1. GeSi2Sn (Pm), Pb_{Sn} (next to 3 Ge and 1 Si), 12.5% lead, +1.5% biaxial epitaxial strain on (010), i.e. {11-20} referred to the hexagonal parent cell: DFT (PBE) a-axis length 7.239 Å, cell parameter along the b axis 4.099 Å, c-axis length 7.274 Å, ⟨d_NN⟩ (dopant site, 4-fold coordination) 2.676 Å, ΔV/V (per-atom volumes) 0.119 %
2. GeSi (Pm), Al_{Si} (site 4 of 4), substitution level 1/16: DFT (PBE) a-axis length 6.881 Å, cell parameter along the b axis 3.981 Å, c-axis length 6.893 Å, ⟨d_NN⟩ (dopant site, 4-fold coordination) 2.463 Å, ΔV/V (per-atom volumes) 0.794 %